Calculated properties

With r²SCAN, we obtain for Ti2Ba3GeO9 (space group Cm) a static dielectric constant of 160.2.
With PBEsol, Reuss's bound at 300 K, we obtain for Sm2O2CN2 (space group P-3m1) a Reuss bulk modulus at 300 K by PBEsol of 118 GPa.
Calculations on AlZn3PS3 (space group R3m) with r²SCAN yield a volume of 19.8 Å³/atom.
With r²SCAN, we obtain for AlNi2O4 (space group Cmmm) a volume of 9.4 Å³/atom.